Calculated properties

Within harmonic transition-state theory on r2SCAN+rVV10//rev-vdW-DF2, cyclo[CCH(O)CH<sub>2</sub>CH<sub>2</sub>CHCH]* → cyclo[CCH(O)CH<sub>2</sub>CHCHCH]* + H* on Ru(10-11) (remark: the same calculation in rev-vdW-DF2 missed its lab check on barriers) is found to have a log10 of the forward rate constant in s⁻¹ at 200 °C of 11.2, a log10 of the forward rate constant in s⁻¹ at 300 °C of 11.6, a log10 of the forward rate constant in s⁻¹ at 400 °C of 11.9 and a 300 °C reverse rate constant per site at unit coverages, log10(k/s⁻¹) of 6.2.